Simulation summary

Sn₃Ge₂CPb₂ (R3m)
functional: SCAN+rVV10
remark: doubtful: it includes the strain energy of another functional's geometry
Sn₃Ge₃Pb₂–Sn₃C₃Pb₂ mixing energy (R3m endmembers as reference): 139.8 meV/atom